RPBE-D3//r²SCAN+rVV10 gives 1,1,1,5,5,5-hexafluoro-2,4-pentanedione (enol tautomer) adsorbed on bare In₀.₅Ga₀.₅As(110) (adsorbed as the whole molecule, 0.69 per square nanometre) (remark: the same calculation in r2SCAN+rVV10 missed its lab check; the alloy is an ordered stand-in) an adsorption energy (negative if bound) of -0.51 eV.
r²SCAN+rVV10 predicts that ZrCl₄ adsorbed on the clean RuO₂(110) surface (adsorbed as the whole molecule, 0.85 per square nanometre) (remark: this method missed its lab check; partly dissociated, with a bond stretched by over 18%; the slab's magnetism is unchecked; the slab's magnetism is probably much exaggerated) has an adsorption energy (negative if bound) of -3.40 eV.
HSE06-D3//r²SCAN+rVV10 gives RuCp2 adsorbed on zinc-blende ZnS(110), with one H2S for each top Zn, a third of them split into SH and H (adsorbed as the whole molecule, 0.82 per square nanometre) (remark: not checked against measurements; the surface is metastable, as it has a lower form) an adsorption energy (negative if bound) of -0.79 eV.
rev-vdW-DF2 predicts that SiF₄* on TiSi₂(131) (C54 phase, Si/Ti termination, cell with a < b < c) (remark: this method missed its lab check) has an adsorption energy E_ads (negative = bound) of -0.52 eV and an energy of formation from HF(g), SiH₄(g) and H₂(g) of -5.67 eV.
r²SCAN+rVV10 predicts that NO on an otherwise clean Pd(111) surface (adsorbed as the whole molecule, 0.95 per square nanometre) (remark: this method missed its lab check) has an adsorption energy (negative if bound) of -2.55 eV.
ωB97M-V//r²SCAN+rVV10 gives aniline adsorbed on β-Si3N4(0001) with 6.0 Si-H and 6.0 NH per nm² (adsorbed as the whole molecule, 0.67 per square nanometre) (remark: not checked against measurements) an adsorption energy (negative if bound) of -0.71 eV.
r²SCAN+rVV10//rev-vdW-DF2 predicts that atomic I adsorbed on Si-terminated NbSi2(10-12) precovered with 13.7 Si per nm² (1.53 nm² cell) (remark: the same calculation in rev-vdW-DF2 missed its lab check on clean surfaces; the surface itself rearranges; the layer has a lower arrangement that the search missed) has an adsorption energy E_ads (negative = bound) of -2.74 eV and a ΔE_ads relative to the clean surface (positive = weaker adsorption) of 0.15 eV.
r²SCAN+rVV10//rev-vdW-DF2 gives SiH4 adsorbed on Si-terminated tetragonal MoSi2(112) precovered with 6.5 I per nm² (1.24 nm² cell) (remark: the same calculation in rev-vdW-DF2 missed its lab check on clean surfaces; the surface itself rearranges; the layer has a lower arrangement that the search missed) an adsorption energy E_ads (negative = bound) of -0.28 eV and a ΔE_ads relative to the clean surface (positive = weaker adsorption) of -0.05 eV.
optB88-vdW//rev-vdW-DF2 gives SiHCl₃ on Ni/Si-terminated NiSi(111) at an EtCp precoverage of 1.9 per nm² (in-plane cell area 1.54 nm²) (remark: the same calculation in rev-vdW-DF2 missed its lab check on clean surfaces) an adsorption energy E_ads (negative = bound) of -0.69 eV.
rev-vdW-DF2//r²SCAN+rVV10 gives hexafluoroacetylacetone (enol) adsorbed on fluorinated rutile SnO2(110), with 4.7 terminal F and 4.7 bridging F per nm² (adsorbed as the whole molecule, 0.78 per square nanometre) (remark: not checked against measurements; the gap nearly closes, so it's sensitive to the cell and method; depends on the slab's thickness) an adsorption energy (negative if bound) of -0.46 eV.
r²SCAN+rVV10 predicts that C2H5OH adsorbed on clean TaC(100) (adsorbed as the whole molecule, 0.78 per square nanometre) (remark: this method missed its lab check) has an adsorption energy (negative if bound) of -1.05 eV.
HSE06-D3//r²SCAN+rVV10 gives EtSH adsorbed on hydroxylated tetragonal SrTiO3(001), SrO-ended, with 3.3 OH that bridge two Sr and 3.3 lattice OH per nm² (coverage 0.83 per nm², intact) (remark: not checked against measurements; the real surface's reconstruction is left out; the surface is metastable, as it has a lower form; at best metastable, as a reacted form is lower in r2SCAN+rVV10) an adsorption energy (negative if bound) of -0.92 eV.
r²SCAN+rVV10 gives WCl5 adsorbed on bare GaN(10-10) (coverage 1.01 per nm², intact) (remark: not checked against measurements; at best metastable, as a reacted form is lower in r2SCAN+rVV10) an adsorption energy (negative if bound) of -4.40 eV.
r²SCAN+rVV10//rev-vdW-DF2 predicts that RuF5 adsorbed on Ru/Si-terminated CsCl-type RuSi(110) precovered with 16.5 Ru per nm² (in-plane cell area 0.97 nm²) (remark: the same calculation in rev-vdW-DF2 missed its lab check on clean surfaces; the program warned about an electronic state; it may split as it lands) has an adsorption energy E_ads (negative = bound) of -5.87 eV.
RPBE//rev-vdW-DF2 gives SiCl₂ on the Si-terminated tetragonal WSi₂(112) surface at an initial N coverage of 4.8 atoms/nm² (in-plane cell area 1.24 nm²) (remark: the same calculation in rev-vdW-DF2 missed its lab check on clean surfaces; the surface itself rearranges; the layer has a lower arrangement that the search missed) an adsorption energy E_ads (negative = bound) of -1.38 eV and a ΔE_ads relative to the clean surface (positive = weaker adsorption) of 0.10 eV.
optB88-vdW//rev-vdW-DF2 predicts that MoF₅ adsorbed on Si-terminated Mo₃Si(110) precovered with 17.7 Mo per nm² (in-plane cell area 1.35 nm²) (remark: the same calculation in rev-vdW-DF2 missed its lab check on clean surfaces; an adsorbed state may be short-lived; it may split as it lands) has an adsorption energy E_ads (negative = bound) of -5.84 eV.